Within r²SCAN, W₂BaTeO₉ [P2₁, no. 4] is found to have a volumetric mass density of 7.02 g/cm3, a formation energy ΔE_cp relative to the most competing phases of 8 meV per atom and a cohesion energy of 5.79 eV/atom.

β-barium tetraborate was studied in r²SCAN, where its volumetric mass density equals 4.55 g/cm3, its formation energy ΔE_cp relative to the most competing phases equals -13 meV per atom and its cohesion energy equals 6.70 eV/atom. Experiment gives BaB4O7 (monoclinic, P21/c) a density of 3.57 g/cm³ (single crystal).

Within r²SCAN, CoFeB₂ [P2₁/m, no. 11] is found to have a volumetric mass density of 7.25 g/cm3, a formation energy ΔE_cp relative to the most competing phases of 39 meV per atom, a cohesion energy of 5.66 eV/atom and a density of states at the Fermi level of 0.46 per eV per atom.

HgCsTe [Immm, no. 71] was studied in r2SCAN+rVV10, where its volumetric mass density equals 6.39 g/cm3, its formation energy ΔE_cp relative to the most competing phases equals 20 meV per atom and its cohesion energy equals 2.12 eV/atom.

Sc₂AsSe [P6₃/mmc, no. 194] was studied in r2SCAN+rVV10, where its volumetric mass density equals 4.93 g/cm3, its cohesion energy equals 5.28 eV/atom and its density of states at the Fermi level equals 0.505 per eV per atom.

Within r²SCAN, SnGa₄S₇ [Pmn2₁, no. 31] is found to have a volumetric mass density of 3.58 g/cm3, a formation energy ΔE_cp relative to the most competing phases of 47 meV per atom and a cohesion energy of 3.67 eV/atom. Experiment gives SnGa4S7 (monoclinic, Pc) a density of 3.757 g/cm³ (calculated from X-ray cell).

Within r²SCAN, Ru₃Ba₂O₁₀ [C2/m, no. 12] is found to have a volumetric mass density of 5.74 g/cm3, a formation energy ΔE_cp relative to the most competing phases of 61 meV per atom and a cohesion energy of 5.09 eV/atom.

Within r²SCAN, TiGeO4 [P-421m] is found to have a volumetric mass density of 5.17 g/cm3, a formation energy ΔE_cp relative to the most competing phases of 49 meV per atom and a cohesion energy of 5.84 eV/atom.

Within r2SCAN+U, CuSr₂F₆ [Cmce, no. 64] is found to have a volumetric mass density of 4.88 g/cm3 and a formation energy ΔE_cp relative to the most competing phases of 36 meV per atom. Measurements on CuSr2F6 (P-4b2) find a density of 4.36 g/cm³ (X-ray density, X-ray powder diffraction).

Within r²SCAN, MnLa₂Ge₄ [Amm2, no. 38] is found to have a volumetric mass density of 6.45 g/cm3, a formation energy ΔE_cp relative to the most competing phases of 48 meV per atom, a cohesion energy of 4.48 eV/atom and a density of states at the Fermi level of 0.37 per eV per atom.

Within r²SCAN, Sr2MgWO6 [I4/m] is found to have a volumetric mass density of 6.44 g/cm3, a formation energy ΔE_cp relative to the most competing phases of -48 meV per atom and a cohesion energy of 6.05 eV/atom.

OsMn₃V₄ [Pmmm, no. 47] was studied in OFR2, where its volumetric mass density equals 9.63 g/cm3 and its density of states at the Fermi level equals 0.48 per eV per atom.

Ga₂MgPbN₄ [I-42m, no. 121] was studied in r²SCAN, where its volumetric mass density equals 6.77 g/cm3, its formation energy ΔE_cp relative to the most competing phases equals 229 meV per atom and its cohesion energy equals 3.96 eV/atom.

PdNiMn₆N₂ [P4/mmm, no. 123] was studied in r²SCAN, where its volumetric mass density equals 7.15 g/cm3, its formation energy ΔE_cp relative to the most competing phases equals 27 meV per atom, its cohesion energy equals 4.22 eV/atom and its density of states at the Fermi level equals 0.45 per eV per atom.

Within r²SCAN, Mn₄Lu₃Ge₄ [Immm, no. 71] is found to have a volumetric mass density of 8.63 g/cm3, a formation energy ΔE_cp relative to the most competing phases of -16 meV per atom, a cohesion energy of 4.37 eV/atom and a density of states at the Fermi level of 0.60 per eV per atom.

TiAl2Si [I4/mmm] was studied in r²SCAN, where its volumetric mass density equals 3.64 g/cm3, its formation energy ΔE_cp relative to the most competing phases equals 28 meV per atom, its cohesion energy equals 4.54 eV/atom and its density of states at the Fermi level equals 0.45 per eV per atom.

Pd₂La₂O₅ [P4₂/m, no. 84] was studied in r2SCAN+rVV10, where its volumetric mass density equals 7.57 g/cm3, its formation energy ΔE_cp relative to the most competing phases equals -62 meV per atom and its cohesion energy equals 5.95 eV/atom. Measurements on Pd2La2O5 (P42/m) find a density of 7.555 g/cm³ (powder, X-ray).

Within r2SCAN+rVV10, BaLi₄Sb₂ [R-3m, no. 166] is found to have a volumetric mass density of 3.95 g/cm3, a formation energy ΔE_cp relative to the most competing phases of -13 meV per atom and a cohesion energy of 2.96 eV/atom.

SnTiY₂O₇ [Imma, no. 74] was studied in r2SCAN+rVV10, where its volumetric mass density equals 5.67 g/cm3, its formation energy ΔE_cp relative to the most competing phases equals 10 meV per atom and its cohesion energy equals 6.68 eV/atom.

ε-Fe₃Ge was studied in r²SCAN, where its volumetric mass density equals 8.13 g/cm3, its formation energy ΔE_cp relative to the most competing phases equals 37 meV per atom, its cohesion energy equals 4.51 eV/atom and its density of states at the Fermi level equals 0.53 per eV per atom.

Mn₂WB₄ [Immm, no. 71] was studied in r²SCAN, where its volumetric mass density equals 9.36 g/cm3, its cohesion energy equals 5.97 eV/atom and its density of states at the Fermi level equals 0.30 per eV per atom.

CoZrGe [Pnma, no. 62] was studied in r²SCAN, where its volumetric mass density equals 7.90 g/cm3, its formation energy ΔE_cp relative to the most competing phases equals -54 meV per atom, its cohesion energy equals 5.44 eV/atom and its density of states at the Fermi level equals 0.64 per eV per atom.

Within r²SCAN, Zr₂Li₆O₇ [C2/c, no. 15] is found to have a volumetric mass density of 3.57 g/cm3, a formation energy ΔE_cp relative to the most competing phases of -14 meV per atom and a cohesion energy of 5.49 eV/atom.

Within r²SCAN, MgPuO4 [Cmmm] is found to have a volumetric mass density of 7.50 g/cm3, a formation energy ΔE_cp relative to the most competing phases of 11 meV per atom and a cohesion energy of 5.49 eV/atom.